We ran GGA-PBEsol on ordered CsGaBr2.5Cl0.5 (P1, #1) (remark: doubtful: the cell and its end members may not have kept one structure) and found that its energy of mixing from CsGaCl3 and CsGaBr3 in the P-1 structure is 0.953 meV/atom.